At the r2SCAN level, CuCr2Te4 (Fd-3m) shows a net magnetic moment μ of 0.8 μB/atom. Measurements on it find a saturation moment per atom of 0.71 μB (approximate value).
According to HSE06, MgZnSc3SbS8 (Pmm2, orthorhombic) has a net magnetic moment μ of 0.0 μB/atom.
According to r²SCAN+rVV10, Cs8AuTl6In5 (R-3c, rhombohedral) has a net magnetic moment μ of 0.0 μB/atom.
According to PBEsol, TiPt4Zn2Al (P4/mmm, tetragonal) has a net magnetic moment μ of 0.0 μB/atom.
At the r²SCAN+U level, Lu2Mo2O7 (I4_1/a, tetragonal) shows a net magnetic moment μ of 0.4 μB/atom.
According to HSEsol, OsGa2 (Fddd, orthorhombic) has a net magnetic moment μ of 0.0 μB/atom.
At the r2SCAN level, Nb2ON2F (Cmmm, orthorhombic) shows a net magnetic moment μ of 0.0 μB/atom.
According to rev-vdW-DF2, As3Cl7 (P-1, triclinic) has a net magnetic moment μ of 0.0 μB/atom.
According to r²SCAN+rVV10, 2H-SiC (P6_3mc, hexagonal) has a net magnetic moment μ of 0.0 μB/atom.
At the r2SCAN level, Cd3Sn (R-3m, rhombohedral) shows a net magnetic moment μ of 0.0 μB/atom.
According to r2SCAN, LiCuF4 (P2_1/c, monoclinic) has a net magnetic moment μ of 0.0 μB/atom.
According to r²SCAN+rVV10, Ca2Cu (Pnma, orthorhombic) has a net magnetic moment μ of 0.0 μB/atom.
According to r²SCAN+U, MgFe2PdO6 (Pna21) has a net magnetic moment μ of 0.0 μB/atom.
At the r²SCAN+D4 level, 1T-ZrTe2 shows a net magnetic moment μ of 0.0 μB/atom.
At the r²SCANh level, BeGa2O4 (I-42d, tetragonal) shows a net magnetic moment μ of 0.0 μB/atom.
At the r2SCAN level, Na4Cd3V3O12Cl (P-43n, cubic) shows a net magnetic moment μ of 0.0 μB/atom.